Calculated properties

Q: What does PBEsol give for ordered Zn0.75Cd0.25Te [P-43m, no. 215]?
A: The V/N is 29.2 Å^3/atom.